ωB97X-D3(BJ) run on gaseous MgCp(vinyl)⁺, doublet, cation of: (cyclopentadienyl)(vinyl)magnesium finished: distance from the Mg centre to the nearest ligand C atom = 2.235 Å, max. central atom-ligand distance d(Mg-C) = 2.263 Å, ∠C–Mg–Cp = 178 degrees